{"compound": "Ir", "space_group": "Fm-3m", "system": "in shear on (001) along [100], other stresses relaxed", "method": "r²SCAN", "remark": "past the first instability in r2SCAN", "lowest Christoffel eigenvalue ρv² over all propagation directions at 12.2% shear strain [GPa]": 37.5}